Calculated properties

formula	space group	system	theory	result
In₄NiCa(1 1 0) surface	Cmcm, no. 63	12.7 Å slab	r²SCAN+rVV10	electron work function 3.82 eV
YHBr₂	R3m, no. 160	V_H[0], 28-atom supercell	SCAN+rVV10	net spin magnetisation per cell 1 Bohr magnetons; largest local spin magnetic moment μ_spin 0.176 Bohr magnetons